First-principles data

| Compound | Symmetry | System | Method | Remark | Result |
|---|---|---|---|---|---|
| ZrSi3CGe3 | Amm2 | - | DFT (LDA) | doubtful: it includes the strain energy of another functional's geometry | enthalpy of formation 0.13 eV atom⁻¹ |
| HgLi4N2 | #166 | - | DFT-r2SCAN | - | volume 11.0 Å³/atom |
| YNaAs2O7 | #5 | - | DFT-r2SCAN | - | longest As bond length in the first coordination shell 1.757 Å |
| Ca2Rb2PAs | #99 | - | DFT-HSE06 | - | mass per unit volume 2.891 g/cm^3; average nearest-neighbor distance 3.105 Å; lattice parameter a 5.106 Å; c-axis lattice parameter 7.865 Å; average distance from the Rb site to the atoms in its nearest-neighbour shell 3.479 Å |
| Ga6AsP2Sb3 | #12 | - | DFT-PBEsol | - | wavenumber of the lowest-lying optical phonon at the Brillouin zone centre (negative if imaginary) 49.35 cm^-1 |
| ZrTiTe4 | P2/m | +3.6% shear strain between [010] and [100] | rVV10 | - | wavenumber of the lowest-lying optical phonon at the Brillouin zone centre (negative if imaginary) 68.14 cm^-1 |
| ZnHgMgSe3 | #8 | - | PET-OMAD-S (machine-learned potential) | - | polycrystalline shear modulus in the Voigt-Reuss-Hill approximation 16.53 GPa; isotropic Young's modulus in the Voigt–Reuss–Hill (VRH) scheme 44.82 GPa; Poisson's ratio (Hill) 0.356; polycrystalline longitudinal sound velocity 3.602 km/s; polycrystalline shear wave velocity 1.703 km/s; elastic-constant Debye temperature T_D 193.6 K |
| ZnPd2V | #69 | - | DFT (LDA) | - | calculated band gap 0.00 eV |
| Nb5TaN6 | #155 | - | OFR2 | - | volume 10.8 Å³/atom |
| In2Pd3Au | #38 | - | DFT-PBEsol | - | ρ(300 K) 9.5 uOhm cm |
| ordered AlP0.6Sb0.4 | #160 | - | PET-OMAD-S (machine-learned potential) | - | volume 23.6 Å³/atom |
| SrZnO2 (strontium zinc oxide) | #63 | - | DFT-PBEsol | - | wavenumber of the lowest-lying optical phonon at the Brillouin zone centre (negative if imaginary) -28.82 cm^-1 |
| PdPtSi4 | #123 | at 5 GPa | r2SCAN+SOC | - | volume 15.5 Å³/atom |
| Al2InFe | #139 | - | DFT-PBEsol | - | volume 15.0 Å³/atom |
| AuScO2 | #194 | biaxial ε_∥ = -1%, (0001) plane | DFT-PBEsol | - | volume 13.4 Å³/atom |
| Al3PdZr3Si2 | #189 | - | DFT-r2SCAN | - | DOS within ~0.2 eV of E_F 0.624 states/eV per atom |
| CsAlF4 (cesium tetrafluoroaluminate) | #123 | in the RbAlF4 lattice | DFT (LDA) | - | calculated direct gap E_g,dir 7.746 eV |
| B5N2PAs2 | R3m | - | PET-OMAD-S (machine-learned potential) | - | polycrystalline shear modulus in the Voigt-Reuss-Hill approximation 86.94 GPa; isotropic Young's modulus in the Voigt–Reuss–Hill (VRH) scheme 225.3 GPa; c11 264.5 GPa; c12 177.6 GPa; c13 71.14 GPa; c33 496.9 GPa |
| Co2PtNi | I4/mmm | -1% biaxial strain in the (100) plane | DFT-r2SCAN | - | volume 12.0 Å³/atom |
| WHfCrN3 | #156 | - | DFT-PBEsol | - | c33 707.4 GPa; c44 138.1 GPa; Poisson's ratio (Hill) 0.260; polycrystalline longitudinal sound velocity 6.706 km/s; polycrystalline shear wave velocity 3.819 km/s; elastic-constant Debye temperature T_D 588.5 K |
| SnAg5 | #155 | - | DFT-r2SCAN | without LO-TO splitting | highest phonon wavenumber at q = 0 (without LO–TO splitting) 155 cm^-1 |
| BiLaO2Se | #11 | - | DFT (LDA) | - | volume 20.2 Å³/atom |
| CV2 | #164 | +1.8% [0001]/[1-100] shear strain | MACE-MPA-0 (machine-learned potential) | without LO-TO splitting | highest phonon wavenumber at q = 0 (without LO–TO splitting) 560 cm^-1 |
| SnNi6Sb | #187 | - | DFT-PBEsol | - | volume 12.4 Å³/atom |